Calculations on CuCr2Te4 (space group Fd-3m) (species: O2) with r2SCAN meta-GGA yield an energy given off on taking up O2 of 6.38 eV per molecule and a mass that the first step takes up as O2 of 7.1 %.

With r2SCAN meta-GGA, we obtain for ScAl2B6 (space group Pbam) (species: O2) an energy given off on taking up O2 of 10.97 eV per molecule and a mass that the first step takes up as O2 of 4.4 %.